r²SCAN predicts that VFe2Co in Fm-3m, cubic has a bulk modulus B of 164 GPa.

r²SCAN gives ScMgPd2 in Fm-3m, cubic a bulk modulus B of 112 GPa.